ordered In0.25Al0.75P (P-43m, #215), aluminum-site vanadium, an ordered alloy by HSE06 (remark: this method missed its lab check on levels) => emission FWHM at 300 K for hole capture in charge state -1 0.25 eV